Calculated properties

lithium lutetium fluoride (LiLuF4) in I4/mcm, no. 140
functional: r²SCAN
formation energy from the elements: -3.97 eV per atom

Zr2O2TeS in P4mm, no. 99
functional: r²SCAN
formation energy from the elements: -2.52 eV per atom

TiCdCs2Se4 in Fddd, no. 70
functional: r²SCAN
formation energy from the elements: -1.34 eV per atom

Si5B2O13 in C2
functional: r²SCAN+rVV10
formation energy from the elements: -2.90 eV per atom

CaLa2O4 in Fd-3m
functional: r²SCAN
formation energy from the elements: -3.39 eV per atom

AuSr2N in Cmcm, no. 63
functional: rev-vdW-DF2
formation energy from the elements: -0.76 eV per atom

TiLaN2 in P4/nmm, no. 129
functional: r²SCAN
formation energy from the elements: -1.69 eV per atom

ordered Mg0.5Cd0.5S2C2N2 in Pc, no. 7
functional: r²SCAN
formation energy from the elements: -0.08 eV per atom

As2Te2Se in R-3m, no. 166
functional: rev-vdW-DF2
formation energy from the elements: -0.06 eV per atom

Ga2Pt2Ca in I4/mmm, no. 139
functional: r²SCAN
formation energy from the elements: -0.90 eV per atom

SnEuCaCl6 in P-6, no. 174
functional: r²SCAN+rVV10
formation energy from the elements: -2.25 eV per atom

Ti2PbSrO6 in I4mm, no. 107
functional: r²SCAN
formation energy from the elements: -2.99 eV per atom